hexagonal titanium diboride | r2SCAN | density of states within about 0.2 eV of the Fermi level: 0.126 states/eV per atom
Sn₂Ge₂S₅Se₃, two-dimensional structure | WC (remark: doubtful) | electron affinity: 5.52 eV
Cd₂MgSe₃ (No. 119), (100) slab, thickness t = 8.6 Å | PBEsol | calculated smallest direct gap: 1.718 eV
barium sulphide (BaS) (No. 194), (11-20) slab, thickness t = 8.7 Å | WC | electron affinity: 1.78 eV; vs measured: BaS (cubic, Fm-3m): electron affinity 0.84 eV (800 K)
Ga₃AlN₃P (No. 8) | r²SCAN+rVV10 (remark: doubtful) | hole mass (harmonic mean over directions): 0.376 m_e
BiSbSeTe2 (R3m), sheet, 3 layers | HSE06 | calculated band gap: 0.51 eV
rhenium ditelluride (ReTe₂) (No. 205), Bi on the Te site (Bi_{Te}), 12.5% Bi substitution | PBEsol | density of states within about 0.4 eV of the Fermi level: 0.899 states/eV per atom
magnesium metatitanate (MgTiO₃), two-dimensional structure | HSE06 | ionization energy: 6.24 eV
In2GaSb3 (P3m1) | PBEsol | volume: 32.6 Å³/atom
Al₂AsSb (No. 115), (100) slab, thickness t = 19.1 Å | LDA | electron affinity: 4.49 eV
LaSbTe (No. 129), (100) slab, thickness t = 4.4 Å | PBE | electron affinity: 4.72 eV
β-beryllia, neutral Be vacancy defect (Vac_{Be}), supercell size: 32 atoms | r²SCAN+rVV10 | net spin moment of the cell: 2 μB | largest spin moment on one atom: 0.403 μB
sodium tetrathiotantalate (Na₃TaS₄) (No. 215), neutral Ta vacancy defect (Vac_{Ta}), supercell size: 32 atoms | HSE06 (remark: doubtful: the run may have ended in a false, metastable or unconverged electronic or spin state) | calculated widest gap near the Fermi level: 0.996 eV | calculated gap between filled and empty levels: 0.996 eV
NiZnAl₄ (No. 97), Fe on the Ni site (Fe_{Ni}), 1/4 substitution | r2SCAN | density of states within about 0.4 eV of the Fermi level: 0.373 states/eV per atom
ZrTi₃O₈ (No. 8), neutral Zr on the Ti site (Zr_{Ti}) (site 2 of 3), 36-atom supercell, referenced to the pure elements | PBEsol | defect formation energy: -1.00 eV
Ge5SiN8 (I-4), neutral Cu interstitial, 28-atom cell, from the pure elements | SevenNet-0 (machine-learned potential) | defect formation energy: 4.07 eV